DFT results

Formula	Symmetry	Functional	Result
rock-salt CsF	Fm-3m	PBEsol	hole mass (harmonic mean over directions) 1.820 m_e
L12 NbIr3	-	r2SCAN	lowest optical phonon at the zone centre (negative if imaginary) 135.4 cm⁻¹; electron-phonon coupling constant λ 0.225; electrons' mean free path at 300 K 20.23 nm